[DFT-r2SCAN] Y3Mg3Ag2Al (space group P-62m): enthalpy of formation = -0.28 eV per atom